First-principles data

ordered Ba0.5Sr0.5Mg3 (space group Amm2) by r²SCAN → volume 32.1 A^3/atom
Li2Cr2O7·2H2O (space group C2/c) by r²SCAN → volume 10.6 A^3/atom
NiPd6Sb2 (space group R-3m) by r²SCAN → volume 16.4 A^3/atom
Li5Br4Cl (space group P3m1) by r²SCAN → volume 24.1 A^3/atom